{"formula": "NiCrF6", "sg": "Pn-3", "xc": "DFT-HSE06", "theoretical minimum direct band gap [eV]": 3.03, "calculated density [g/cm³]": 3.62}